First-principles data

crystal & space group & theory & E$_f$ [eV/atom] & measured \\
\hline
Rb$_2$Gd$_3$AsS$_4$ & P6$_3$/mmc, #194 & DFT (PBE) & -1.77 & - \\
Li$_2$Sr$_4$Mg$_6$N$_7$ & P3m1, #156 & r2SCAN+rVV10 & -0.81 & - \\
La$_5$AsTe$_3$ & P6$_3$/mcm, #193 & r2SCAN meta-GGA & -1.56 & - \\
chromium sesquioxide & Fddd, #70 & r2SCAN+U & -2.29 & Cr2O3 (trigonal, R-3c): formation enthalpy = -1140 kJ/mol (298 K) \\
EuAlBO$_4$ & I$\bar{4}$, #82 & r2SCAN meta-GGA & -2.94 & - \\
RhBe$_4$Ga & F$\bar{4}$3m, #216 & DFT (PBE) & -0.39 & - \\
Cs2FeAlO4 & F-43m & r2SCAN+U & -2.27 & - \\
Sc$_4$TiNi$_2$Si & I4/mcm, #140 & DFT (PBE) & -0.46 & - \\
NaAg$_2$PS$_4$ & I$\bar{4}$2m, #121 & HSE06 hybrid DFT & -0.53 & - \\
C$_4$H$_{10}$O$_3$Se$_3$ & P1, #1 & r2SCAN+D4 & -0.27 & - \\
Rb3Ag2Cl7 & I4/mmm & r2SCAN+rVV10 & -1.52 & - \\
Mn$_3$O$_2$F$_2$ & P$\bar{4}$m2, #115 & r2SCAN+U & -2.30 & - \\
NaB$_2$H$_7$ & C2, #5 & r2SCAN meta-GGA & -0.23 & - \\
NaLi$_3$(SO$_4$)$_2$ & C2, #5 & HSE06 hybrid DFT & -1.92 & - \\
Pt5SnSi & P4/mmm & r2SCAN meta-GGA & -0.45 & - \\
LiAlSi2O6 & P1 & r2SCAN+D4 & -3.01 & LiAlSi2O6 (α-spodumene, C2/c): formation enthalpy = -729.4 kcal/mol \\
SbBrF$_2$ & P2$_1$/c, #14 & r2SCAN+D4 & -1.86 & - \\
NaRu$_2$P$_2$ & I4/mmm, #139 & r2SCAN meta-GGA & -0.70 & - \\
Cs$_2$AuNbSe$_4$ & Fddd, #70 & DFT (PBE) & -0.96 & - \\
CoZn & Pm$\bar{3}$m, #221 & r2SCAN meta-GGA & 0.11 & - \\
ScCo4Cu & F-43m & r2SCAN meta-GGA & -0.08 & - \\
KAg$_2$BaTe$_4$ & I4mm, #107 & r2SCAN meta-GGA & -0.86 & - \\
CaMg$_2$Ir$_4$Ge$_2$ & I4/mmm, #139 & r2SCAN meta-GGA & -0.53 & - \\
CrFe$_2$Co$_2$B$_5$ & P2$_1$/m, #11 & r2SCAN meta-GGA & -0.29 & - \\
PtSeS & P3m1, #156 & r2SCAN+rVV10 & -0.43 & - \\
Li$_4$SmHg$_3$ & Cmcm, #63 & r2SCAN meta-GGA & -0.33 & - \\
Ba$_2$PbThO$_6$ & Fm$\bar{3}$m, #225 & r2SCAN meta-GGA & -2.76 & - \\
SbSeBr & Pnma & optB86b-vdW & -0.41 & - \\
Np$_2$Zn$_{17}$ & R$\bar{3}$m, #166 & r2SCAN meta-GGA & -0.23 & - \\
Sr2ZrReO6 & C2/m & r2SCAN meta-GGA & -2.95 & - \\
Rh$_3$Te$_4$ & C2/m, #12 & optB86b-vdW & -0.35 & - \\
ThI3Cl & P41 & r2SCAN+rVV10 & -1.66 & - \\